{"compound": "bare ruthenium(0001)", "system": "(diisopropylamino)silane adsorbed on a full inhibitor layer of aniline (bound by aniline → C6H6N* + ½ H2; 1.9 per nm²), 1.57 nm² surface unit cell, gas-phase pressure of 10 Pa", "method": "transition-state theory on r²SCAN+rVV10", "remark": "not checked against measurements; with estimated vibrations", "log10 of the equilibrium fractional coverage by the intact molecule, ignoring reactions (250 °C)": 0.0}
{"compound": "amorphous Si3N4 surface with 4.3 NH2 nm⁻² and 4.3 NH nm⁻²", "system": "H2 adsorbed on a full inhibitor layer of benzotriazole (bound by benzotriazole + NH2* → C6H4N3* + NH3; 3.4 per nm²), 1.16 nm² surface unit cell, gas-phase pressure of 10 Pa", "method": "transition-state theory on r²SCAN+rVV10", "remark": "this method missed its lab check on layers' densities and losses; one patch of a glass that a learned potential made; the slab has a lower form", "log10 of the equilibrium fractional coverage by the intact molecule, ignoring reactions (250 °C)": -7.3}
{"compound": "bare tungsten(110)", "system": "MoCl5 adsorbed on a full inhibitor layer of 1-hexene (bound by BuCHCH2 → C6H11* + ½ H2; 3.4 per nm²), less one molecule per cell,, 1.48 nm² surface unit cell, gas-phase pressure of 10 Pa", "method": "transition-state theory on rev-vdW-DF2//r²SCAN+rVV10", "remark": "not checked against measurements; with estimated vibrations", "log10 of the equilibrium fractional coverage by the intact molecule, ignoring reactions (400 °C)": 0.0}
{"compound": "amorphous SiO2 with 4.1 OH per nm²", "system": "Mo(CO)6 adsorbed on a full inhibitor layer of pivalic acid (bound by tBuCOOH + OH* → C5H9O2* + H2O; 2.8 per nm²), 1.45 nm² cell, gas at 10 Pa", "method": "transition-state theory on ωB97M-V//r²SCAN+rVV10", "remark": "not checked against measurements; one patch of a glass that a learned potential made; the slab has a lower form; with estimated vibrations", "log10 of the equilibrium fractional coverage by the intact molecule, ignoring reactions (250 °C)": -7.6}